DFT results

According to r2SCAN, rhombohedral Pb3HgSe3Te (space group R3m, rhombohedral) (under 4 GPa pressure) (remark: without LO-TO splitting) has a highest-frequency Γ mode without LO–TO splitting of 155 cm^-1.
At the PBEsol level, tetragonal Sn2YZn (space group P4/mmm, tetragonal) (remark: without LO-TO splitting) shows a highest-frequency Γ mode without LO–TO splitting of 190 cm^-1.
At the Tersoff (force field) level, rhombohedral Ge3Si11 (space group R3m, rhombohedral) (ε = +2.4% along [1-100], all other strain components zero) (remark: without LO-TO splitting) shows a highest-frequency Γ mode without LO–TO splitting of 510 cm^-1.
At the PBEsol level, tetragonal Au4Ti (space group I4/m, tetragonal) (-1.5% uniaxial deformation along [100]) (remark: without LO-TO splitting) shows a highest-frequency Γ mode without LO–TO splitting of 207 cm^-1.
According to HSE06, tetragonal PdLaGe2Si (space group I4mm, tetragonal) (+1% biaxial strain parallel to (100)) (remark: without LO-TO splitting) has a highest-frequency Γ mode without LO–TO splitting of 329 cm^-1.
According to PET-OMAD-S (machine-learned potential), tetragonal PbHgCu2S4 (space group I-42m, tetragonal) (remark: without LO-TO splitting) has a highest-frequency Γ mode without LO–TO splitting of 286 cm^-1.
At the PBEsol level, orthorhombic Cu3PtRh2 (space group Amm2, orthorhombic) (shear strain of +6.75% between the [100] and [010] directions) (remark: without LO-TO splitting) shows a highest-frequency Γ mode without LO–TO splitting of 257 cm^-1.
At the r2SCAN+D3(BJ) level, rhombohedral CdAt2 (space group R-3m, rhombohedral) (remark: without LO-TO splitting) shows a highest-frequency Γ mode without LO–TO splitting of 122 cm^-1.